Calculated properties

Calculations on Li at the Zn position (Li(Zn)) (site 1 of 3) in MgO6Zn5 (space group R3, rhombohedral) (1/20 substitution) with LDA yield a lattice constant a of 5.532 Å, a c-axis length of 15.42 Å, an average distance from the dopant site to its 4 nearest neighbors of 1.941 Å and a relative change in volume per atom of -0.738 %. With PBEsol, we obtain for the (11-20) surface of TiCrC2 (space group R-3m) (8.8 Å film) (remark: doubtful) a specific surface energy of 3.1 J/m2. With LDA, we obtain for Cu3Zn (space group R-3m, rhombohedral) a lattice constant a of 2.541 Å, a c-axis length of 24.56 Å, a volumetric mass density of 9.283 g cm⁻³, a mean nearest-neighbour distance of 2.500 Å and a shortest interatomic distance d_min of 2.486 Å. Calculations on CuPt-ordered In0.5Ga0.5P (space group R3m, rhombohedral) with PBE0@PBE yield a calculated largest energy gap near the Fermi level of 2.104 eV and a calculated energy gap between occupied and unoccupied states of 2.104 eV. When it is measured, the band gap is 1.8 eV (CuPt-ordered, 298 K, spontaneously ordered sample, approximate value). Calculations on a neutral N interstitial (N(i)) in gold (supercell of 27 atoms) with PBEsol yield a density of states within about 0.4 eV of the Fermi energy of 0.320 states/eV per atom. Calculations on the (1 1 1) face of beta-plumbous fluoride (10.4 Å thick layer) with rSCAN (remark: doubtful: it includes the strain energy of another functional's geometry) yield a specific surface energy of 0.3 J/m2. Calculations on ordered CdSe0.25S0.75 (space group Pm-3m, cubic) with PBE yield a volumetric mass density of 6.020 g cm⁻³, a mean nearest-neighbour distance of 2.783 Å, a lattice constant a of 5.565 Å, an average nearest-neighbor distance around S (CN = 6) of 2.783 Å and an average nearest-neighbor distance around Se (CN = 6) of 2.783 Å. Calculations on the (0 1 0) face of AlAsIn2P2 (space group Cm, monoclinic) (4.1 Å thick layer) with PBEsol yield an electron affinity χ of 3.7 eV.